First-principles data

## hexagonal Ni3In
r2SCAN results
density of states within about 0.2 eV of the Fermi level: 0.845 states/eV per atom
spin polarisation near the Fermi level: -60.90 %
shear modulus (Hill average): 63.40 GPa
Young's modulus (Hill average): 168.9 GPa
elastic constant C11: 245.0 GPa
elastic constant C12: 132.2 GPa

## Sc2PdAg [Fm-3m]
r2SCAN-L results
density of states within about 0.2 eV of the Fermi level: 0.807 states/eV per atom
mean Fermi velocity: 4.706 10⁵ m/s

## UFe4C4 [I4/m]
optB88-vdW results
density of states within about 0.2 eV of the Fermi level: 0.981 states/eV per atom
spin polarisation near the Fermi level: 30.10 %
largest spin moment on one atom: 1.023 μB

## VRh [Cmmm, no. 65], -2.25% uniaxial strain parallel to [010]
PBEsol results
density of states within about 0.2 eV of the Fermi level: 0.867 states/eV per atom
mean Fermi velocity: 2.766 10⁵ m/s
energy relative to the unstrained cell: 5.081 meV/atom
uniaxial stress, positive in tension: -5.257 GPa

## Ta2SnS2Se4 [P3m1, no. 156]
r2SCAN+D3(BJ) results
density of states within about 0.2 eV of the Fermi level: 0.527 states/eV per atom

## Mn2B [I4/mcm], +3% biaxial strain in the (001) plane, other dimensions held
PBEsol results
density of states within about 0.2 eV of the Fermi level: 0.863 states/eV per atom
energy relative to the unstrained cell: 35.84 meV/atom
mean in-plane stress, positive in tension: 21.19 GPa

## Rh3Zn [Imm2], -0.75% biaxial strain in the (100) plane
v2-sregTM results
density of states within about 0.2 eV of the Fermi level: 0.693 states/eV per atom
mean Fermi velocity: 4.217 10⁵ m/s

## PbGe3Se6 [Pm, no. 6], strained +6.75% in shear between [100] and [010]
LDA results
density of states within about 0.2 eV of the Fermi level: 0.336 states/eV per atom

## CoNi5 [C2/m, no. 12], (001) plane strained biaxially by +2%
r2SCAN-L results
density of states within about 0.2 eV of the Fermi level: 1.146 states/eV per atom
spin polarisation near the Fermi level: -73.23 %
largest spin moment on one atom: 1.784 μB

## InGeSb [R3m, no. 160]
r2SCAN results
density of states within about 0.2 eV of the Fermi level: 0.417 states/eV per atom

## PdNiSi2 [P21/m], at 6 GPa
optB88-vdW results
density of states within about 0.2 eV of the Fermi level: 0.318 states/eV per atom

## Hf2VS2Se4 [P-3m1, no. 164]
rVV10 results
density of states within about 0.2 eV of the Fermi level: 0.260 states/eV per atom
spin polarisation near the Fermi level: 77.12 %
shear modulus (Hill average): 22.58 GPa
Young's modulus (Hill average): 56.68 GPa
elastic constant C11: 111.2 GPa
elastic constant C12: 31.50 GPa

## Fe4Ir [I4/m, no. 87], (100) plane strained biaxially by +2.4%
PBEsol results
density of states within about 0.2 eV of the Fermi level: 0.925 states/eV per atom
spin polarisation near the Fermi level: 7.51 %
largest spin moment on one atom: 2.498 μB
mean in-plane stress, positive in tension: 6.995 GPa

## Zr2CuAsP [P3m1], at 5 GPa
HSE06 results
density of states within about 0.2 eV of the Fermi level: 0.393 states/eV per atom

## ZrCoSi [P63mc, no. 186]
PBEsol results
density of states within about 0.2 eV of the Fermi level: 0.870 states/eV per atom

## La2Pd3CuGa4 [P-4m2, no. 115]
PBEsol results
remark: doubtful
density of states within about 0.2 eV of the Fermi level: 0.627 states/eV per atom